Simulation summary

Pt7Ga (space group Fm-3m) by r2SCAN meta-GGA -> computed electronic band gap 0.0 eV
VInBiF6 (space group P3) by N12-SX -> computed electronic band gap 2.2 eV
CuGaSe2 (space group Pm), at 0.5 GPa by r2SCAN0 -> computed electronic band gap 1.8 eV; vs lab value: CuGaSe2 (chalcopyrite, I-42d) at ambient pressure: band gap 1.68 eV (300 K)
Ga2PBi (space group I-42d) by HSE06 hybrid DFT -> computed electronic band gap 0.4 eV
LaAuSe2 (space group Pnnm), -3% biaxial strain in the (010) plane by HSE06 hybrid DFT -> computed electronic band gap 2.1 eV
WZnAl2 (space group I-4m2), -2% biaxial strain in the (001) plane by r2SCAN+rVV10 -> computed electronic band gap 0.0 eV
AgCuSb (space group F-43m), -1.5% biaxial strain in the (001) plane by HSE06 hybrid DFT -> computed electronic band gap 0.0 eV
SrBi2O6 (space group P-31m), +4.5% biaxial strain in the (10-10) plane, other dimensions held by r2SCAN+SOC -> computed electronic band gap 1.5 eV; vs lab value: unstrained SrBi2O6 (P-31m): optical gap 2.0 eV (diffuse reflectance)
NbWPd2 (space group Pmmm) by HSE06 hybrid DFT -> computed electronic band gap 0.0 eV
TaTi2N3 (space group Amm2) by HSE06 hybrid DFT -> computed electronic band gap 0.0 eV
Ga2S2Te (space group I41md), +0.75% biaxial strain in the (110) plane by DFT (PBEsol) -> computed electronic band gap 2.0 eV
In4GaP3As2 (space group R3m), +1.5% uniaxial strain along [11-20] by r2SCAN+D3(BJ)-ATM+SOC -> computed electronic band gap 0.2 eV
Cs2KCo3Se6 (space group C2/m), +2.4% biaxial strain in the (100) plane by GW (G0W0 from PBEsol) -> computed electronic band gap 0.9 eV
MgNa2SnTe4 (space group I-4) by HISS+SOC (remark: doubtful: it relaxed to a cell whose proportions differ from the given one's by over 8%) -> computed electronic band gap 2.3 eV
MgCuZn2 (space group I-4m2), on the lattice of MgAgZn2 by HSE06 hybrid DFT -> computed electronic band gap 0.0 eV
Pb3Zn2S4Te (space group R3m) by DFT (PBEsol) -> computed electronic band gap 0.0 eV
VCo3Al2 (space group P4/mmm), +1.2% uniaxial strain along [001] by HISS -> computed electronic band gap 0.0 eV
PtCu2 (space group P-62m) by r2SCAN meta-GGA -> computed electronic band gap 0.0 eV
Si3C (space group P3m1), at 15 GPa by DFT (PBEsol) -> computed electronic band gap 0.0 eV
SrPt2Zn3 (space group P6/mmm), +1.12% shear strain between [11-20] and [1-100] by rev-vdW-DF2 -> computed electronic band gap 0.0 eV
ScPtPd2 (space group P4/mmm), at 15 GPa by r2SCAN meta-GGA -> computed electronic band gap 0.0 eV
ordered CdS0.6Se0.4 (space group I-4m2), +2% uniaxial strain along [001] by DFT-LDA -> computed electronic band gap 0.8 eV
Cu3VS3Se (space group R3m), +1.5% uniaxial strain along [11-20] by B3LYP -> computed electronic band gap 2.2 eV
Rb2Li2PbO4 (space group C2/m) by DFT (PBEsol) -> computed electronic band gap 1.6 eV
ordered Ga0.8Al0.2P (space group Imm2), on the lattice of Ga4AlAs5 by HSE06 hybrid DFT -> computed electronic band gap 2.0 eV
KLiSe (space group P4/nmm), at 4.5 GPa by GW (G0W0 from PBEsol) -> computed electronic band gap 4.8 eV
ordered Sc0.5In0.5N (space group R-3m), +2.4% biaxial strain in the (0001) plane by optB86b-vdW -> computed electronic band gap 1.8 eV
ordered Sn0.25Ge0.75 (space group P-4m2) by HSE06 hybrid DFT -> computed electronic band gap 0.0 eV
LiRhSe2 (space group P-3m1) by EV93 -> computed electronic band gap 0.7 eV
ZnHfN2 (space group I-42d) by DD-r2SCANH -> computed electronic band gap 3.6 eV
strontium molybdate(IV) (SrMoO3) (space group C2/m) by LDA+U -> computed electronic band gap 0.0 eV
KTlSe3 (space group Cmc21) by HSE06 hybrid DFT -> computed electronic band gap 1.2 eV